When gaseous AlF(NMe2)2 is calculated with rev-vdW-DF2//r²SCAN+rVV10 (remark: only r2SCAN+rVV10 has a lab check's verdict), the energy change on forming the dimer from two monomers, per dimer is -2.45 eV.
We ran RPBE//r²SCAN+rVV10 on gaseous InH2F (remark: only r2SCAN+rVV10 has a lab check's verdict) and found that its energy change on forming the dimer from two monomers, per dimer is -1.49 eV.